Simulation summary

Within MS0, SrFe2Se6 [P-31m, no. 162] (at 0.5 GPa) is found to have a net magnetic moment μ of 0.5 μB per atom.
Within HSE06 hybrid DFT, ScMnAsO [P4/nmm, no. 129] (++−− spin pattern) is found to have a net magnetic moment μ of 0.0 μB per atom.
Within PBEsol+SOC, HfFe2B2 [I4/mmm, no. 139] is found to have a net magnetic moment μ of 0.0 μB per atom.
Within v2-sregTM, Ca2Co2CuO5 [Amm2, no. 38] (+2% isotropic strain within the (001) plane) (remark: doubtful: the result may owe much to the strain of another method's geometry) is found to have a net magnetic moment μ of 0.4 μB per atom.
Within PBEsol+SOC, MnCoCd2 [P4/mmm, no. 123] is found to have a net magnetic moment μ of 1.2 μB per atom.
MnAu5Sb [P4/mmm, no. 123] was studied in r2SCAN meta-GGA, where its net magnetic moment μ equals 0.7 μB per atom.
Within HSE06 hybrid DFT, hexagonal Gd2O3 (-1.6% isotropic strain within the (11-20) plane) is found to have a net magnetic moment μ of 2.8 μB per atom.
Within vdW-DF-C09, BaAg2CuF8 [I-4, no. 82] (at 5 GPa) (remark: doubtful: the run may have ended in a false, metastable or unconverged electronic or spin state) is found to have a net magnetic moment μ of 0.0 μB per atom.
Within DFT-LDA, Fe7Cr6 [R-3m, no. 166] (+2% isotropic strain within the (0001) plane) is found to have a net magnetic moment μ of 0.2 μB per atom.
Np3Tl [Pm-3m] was studied in r2SCAN meta-GGA, where its net magnetic moment μ equals 3.6 μB per atom.
RuCo3GeSi3 [R3, no. 146] was studied in r2SCAN meta-GGA, where its net magnetic moment μ equals 0.2 μB per atom.
Within BLYP, WMn2InB4 [Pmmm, no. 47] is found to have a net magnetic moment μ of 0.3 μB per atom.
Pd3Pt2Ni3 [R3m, no. 160] (at 12 GPa) was studied in r2SCAN meta-GGA, where its net magnetic moment μ equals 0.5 μB per atom.
Within TM, Co2Pt3Pd2 [C2/m] (spins alternating (010) planes) is found to have a net magnetic moment μ of 0.0 μB per atom.
Within vdW-DF-cx, Co2Cu3Au3 [P2/m, no. 10] is found to have a net magnetic moment μ of 0.4 μB per atom.
Within r2SCAN meta-GGA, La2CoO4 [Cmce, no. 64] (ferromagnetic (001) planes stacked antiferromagnetically) is found to have a net magnetic moment μ of 0.0 μB per atom.
VN4 [P-1, no. 2] was studied in HSE06 hybrid DFT (remark: not the ground state), where its net magnetic moment μ equals 0.6 μB per atom.
When unstrained Fe3Co (phase not stated) is measured, the saturation moment per atom is 2.5 μB (approximate peak value of Fe-Co alloys near this composition). Fe3Co [Immm] (+3% biaxial strain in the (010) plane) was studied in r2SCAN meta-GGA, where its net magnetic moment μ equals 2.5 μB per atom.
V9O17 [P-1, no. 2] was studied in r²SCAN+SOC, where its net magnetic moment μ equals 0.4 μB per atom.
Within GGA-PBEsol, DyAuPd4 [F-43m, no. 216] is found to have a net magnetic moment μ of 0.8 μB per atom.
FeIr3 [P63/mmc, no. 194] was studied in OFR2 (remark: not the ground state), where its net magnetic moment μ equals 0.7 μB per atom.
Within DFT-LDA, Zr2FeIr [P4/mmm, no. 123] (magnetic ordering: 120° spiral) is found to have a net magnetic moment μ of 0.0 μB per atom.
Within GGA-PBEsol, ScVO3 [Pnma] (+1% uniaxial strain along [010], other dimensions held) is found to have a net magnetic moment μ of 0.4 μB per atom.
Co2NiGa [P4/mmm, no. 123] (magnetic ordering: 90° spiral) was studied in GGA-PBEsol, where its net magnetic moment μ equals 0.0 μB per atom.